Computed values

Task: estimate the GGA-PBEsol result for CrFe2ZnN (P4/mmm).
Answer: c44 111.2 GPa, largest atomic spin magnetic moment 1.018 Bohr magnetons, transverse sound velocity v_t of the polycrystalline aggregate 4.090 km s⁻¹ and Θ_D (elastic) 620.1 K

Q: What does r²SCAN give for FeCo4Pt (F-43m) (at the lattice parameters of NbCo4Pt)?
A: The c44 is 65.14 GPa, the largest atomic spin magnetic moment is 3.205 Bohr magnetons, the Voigt-Reuss-Hill Poisson ratio ν_VRH is 0.337, the polycrystalline longitudinal sound velocity is 4.798 km s⁻¹, the transverse sound velocity v_t of the polycrystalline aggregate is 2.381 km s⁻¹ and the Θ_D (elastic) is 342.1 K.

Q: What does PET-MAD-S 1.6 (machine-learned potential) give for AgBGeS4 (I-4)?
A: The c44 is 32.32 GPa, the Voigt-Reuss-Hill Poisson ratio ν_VRH is 0.297, the polycrystalline longitudinal sound velocity is 4.820 km s⁻¹, the transverse sound velocity v_t of the polycrystalline aggregate is 2.588 km s⁻¹ and the Θ_D (elastic) is 316.6 K.

Q: What does SevenNet-0 (machine-learned potential) give for ordered Zn0.25Cd0.75S0.875Se0.125 (P3m1)?
A: The c44 is 14.16 GPa, the Voigt-Reuss-Hill Poisson ratio ν_VRH is 0.364, the polycrystalline longitudinal sound velocity is 4.059 km s⁻¹, the transverse sound velocity v_t of the polycrystalline aggregate is 1.878 km s⁻¹ and the Θ_D (elastic) is 215.1 K.

Task: estimate the MACE-MPA-0 (machine-learned potential) result for Hf3W2C2N3 (R3m).
Answer: c44 121.7 GPa, Voigt-Reuss-Hill Poisson ratio ν_VRH 0.299, polycrystalline longitudinal sound velocity 5.603 km s⁻¹, transverse sound velocity v_t of the polycrystalline aggregate 3.000 km s⁻¹ and Θ_D (elastic) 444.5 K

Task: estimate the PET-OMat-S (machine-learned potential) result for ordered Hg0.5Mg0.5Se0.25Te0.75 (P3m1).
Answer: c44 10.62 GPa, Voigt-Reuss-Hill Poisson ratio ν_VRH 0.345, polycrystalline longitudinal sound velocity 3.054 km s⁻¹, transverse sound velocity v_t of the polycrystalline aggregate 1.487 km s⁻¹ and Θ_D (elastic) 153.3 K

Task: estimate the PET-OMat-S (machine-learned potential) result for Ta2NbSiC4 (P3m1).
Answer: c44 42.66 GPa, Voigt-Reuss-Hill Poisson ratio ν_VRH 0.357, polycrystalline longitudinal sound velocity 5.772 km s⁻¹, transverse sound velocity v_t of the polycrystalline aggregate 2.720 km s⁻¹ and Θ_D (elastic) 383.8 K

Q: What does PET-OMAD-S (machine-learned potential) give for Ba2BiBr (R-3m) (at the lattice parameters of Ba2BiI)?
A: The c44 is 8.32 GPa, the Voigt-Reuss-Hill Poisson ratio ν_VRH is 0.227, the polycrystalline longitudinal sound velocity is 2.172 km s⁻¹, the transverse sound velocity v_t of the polycrystalline aggregate is 1.291 km s⁻¹ and the Θ_D (elastic) is 119.6 K.